Pd2Co2Ni2Si2Ge in Pm, monoclinic
functional: r2SCAN meta-GGA
cell angle beta (conventional cell): 118.0 degrees
average distance from Ge to its 9 nearest neighbors: 2.515 Å
average distance from Si to its 9 nearest neighbors: 2.381 Å

Pt5PdCo5Ni in Cm, monoclinic
functional: r2SCAN meta-GGA
cell angle beta (conventional cell): 122.8 degrees
average distance from Ni to its 12 nearest neighbors: 2.665 Å
average distance from Co to its 12 nearest neighbors: 2.664 Å

CsCOF3 in P21/c, monoclinic
functional: HSE06 hybrid DFT
cell angle beta (conventional cell): 91.15 degrees